DFT results

With r2SCAN with semicore states, we obtain for an O atom (bonded to 1 Ga and 2 Zn at 1.80 to 1.92 Å) in amorphous InGaZnO4 cooled from the melt at 3 K/ps (undefected host, quenched structure no. 2) (remark: such values missed their lab check; a learned potential made the glass) a ¹⁷O quadrupole coupling C_Q (eQV_zz/h) of 3.90 MHz.
Calculations on the reaction O-H* + HfCp(OMe)3 → O-Hf(C5H5)(OMe)2* + MeOH (HfCp(OMe)3 = (cyclopentadienyl)trimethoxohafnium) at a full inhibitor layer of bis(dimethylamino)dimethylsilane (bound by SiMe2(NMe2)2 + H* → SiC4H12N* + C2H7N; 2.1 per nm²), less one molecule per cell, on amorphous SiO2 with 4.1×10¹⁴ OH/cm² (1.45 nm² supercell, gas pressure 10 Pa) with transition-state theory on ωB97M-V//r2SCAN+rVV10 (remark: not checked against measurements; one patch of a glass that a learned potential made; the reference layer relaxed to a lower form; the slab has a lower form; with estimated vibrations) yield a kB T² d ln k/dT for the reaction from the adsorbed state at 250 °C of 0.17 eV, a log10 of the surface reaction rate constant relative to the adsorbed state, k in s⁻¹, T = 250 °C of 7.5, a decadic logarithm of the reverse reaction rate constant, k in s⁻¹, at 250 °C of 9.2 and a base-10 logarithm of the reactive sticking coefficient, 250 °C of -2.5.
Calculations on the surface reaction AlF(ads) + H(ads) → Al(ads) + HF(ads) on Al/Ir-terminated IrAl(110) with r2SCAN+rVV10//rev-vdW-DF2 (remark: the same calculation in rev-vdW-DF2 missed its lab check; no saddle was found on the path; the top lies below the separated reactants or products) yield an activation energy along the proposed path, from separately adsorbed reactants of 2.79 eV.
Calculations on a C atom (bonded to 3 H and C; C-C 1.53 Å) of intact adsorbed SiMe3(NEt2) on (0001) face of ruthenium with 25% of its hcp hollows filled by oxygen in a 2×2 superstructure (surface coverage 0.99 nm⁻²) with RPBE ΔSCF on r2SCAN+rVV10 geometries (remark: not checked against measurements) yield a core-level C 1s binding-energy shift (relative to C bonded to 3 H and C in gaseous SiMe3(NEt2), after adding the adsorbate-free surface's work function) of -0.92 eV.
With harmonic transition-state theory on r2SCAN+rVV10//rev-vdW-DF2, we obtain for the reaction HF* → F* + H* on Al-terminated θ-CuAl2(001) (remark: the same calculation in rev-vdW-DF2 missed its lab check on barriers; the saddle is mainly another motion than the bond's breaking) a log10 of the forward rate coefficient in s⁻¹ at 200 °C of 12.2, a log10 of the forward rate coefficient in s⁻¹ at 300 °C of 12.4, a log10 of the forward rate coefficient in s⁻¹ at 400 °C of 12.5, a log10 of the site-normalized backward rate constant in s⁻¹ at unit coverages, 300 °C of -1.5 and a log10 of the reactive sticking coefficient at 300 °C of -0.2.
With scalar-relativistic LDA, we obtain for the K + Te system (two neutral atoms in free space) (lowest state found, E(AB) − E(A) − E(B)) (remark: not checked against measurements) a potential energy of interaction with the atoms 0.25 Å apart of 10173.9 eV, a potential energy of interaction with the atoms 0.3 Å apart of 6694.7 eV, a potential energy of interaction with the atoms 0.35 Å apart of 4514.1 eV, a potential energy of interaction with the atoms 0.4 Å apart of 3170.6 eV, a potential energy of interaction with the atoms 0.45 Å apart of 2305.7 eV and a potential energy of interaction with the atoms 0.5 Å apart of 1729.2 eV.
With rev-vdW-DF2, we obtain for the reaction Rh(hfac)* + H* → Rh* + Hhfac* on Rh(111) (Hhfac: hexafluoroacetylacetone (enol), hfac: hexafluoroacetylacetonate) (remark: this method missed its lab check; the saddle is only one stage's, and another may be higher; DFT didn't follow the whole path) an activation energy relative to the separately adsorbed reactants of 0.92 eV.
Calculations on an In atom (bonded to 5 O; 3.77 Å from the defect) at an O vacancy holding one H (charge -1; as H on metal; the missing O was bonded to 3 In and 1 Zn; nearest metals Zn at 1.6 Å, In at 2.1 Å, In at 2.2 Å, In at 3.6 Å and In at 3.7 Å) in a-In–Ga–Zn–O with cation ratio In:Ga:Zn = 4:1:1 with r2SCAN (remark: such values missed their lab check, which had only other elements; a learned potential made the glass; it may ionize in a larger cell; metals trap two of the electrons, and in HSE06 such forms are almost never as stable as charge +1; includes a lasting rearrangement of the glass) yield a C_Q(¹¹⁵In) of 172 MHz and a η (EFG) of 0.31.
Calculations on gaseous BF2I⁻ (doublet, anion of: difluoroiodoborane) with ωB97X-D3(BJ) yield a distance from the boron centre to a ligand fluorine atom of 1.371 Å, a distance between the boron and iodine atoms of 2.433 Å, a θ_F-B-F of 112 deg, a minimum bond angle θ(F–B–I) of 108 deg and a widest angle at boron between B–F and B–I bonds of 109 deg.
With RPBE on rescaled PBEsol geometries, we obtain for the (401) surface of Cu [Fm-3m] (unreconstructed, vicinal to (100)) (remark: not checked against measurements) an electron work function of 4.19 eV. In the lab, Cu (Fm-3m) shows a work function of 4.59 eV.
Calculations on the reaction Si-C + H2O → Si-OH + H-C of one molecule with one Si-C bond in amorphous SiOC (9 at.% C, no H, modeled as Si42C10O64) (for cleavage of one typical Si–C bond of length 1.87 Å, Si center bound to 2 O and 2 C, departing C bound to 4 Si, angles at C of 101°, 105° and 127° to the bond) with transition-state theory on r2SCAN+rVV10 (remark: not checked against measurements; the glass is a bond-switching model; may be several orders of magnitude too high; no tunnelling or back reaction) yield a log10 of the rate constant in s⁻¹ from the pre-reaction complex at 25 °C of -23.8 and a log₁₀ of the pseudo-first-order rate constant per bond in s⁻¹, in equilibrium with gas at 1 bar and 25 °C of -33.2.
Calculations on the Ta(OH) + Cl⁻ channel of DEA to gaseous TaCl(OH) with r2SCAN-D4//ωB97X-D3(BJ) (remark: not checked against measurements; a ground state's spin is unsure) yield a thermodynamic threshold (T = 0 K) of 1.98 eV.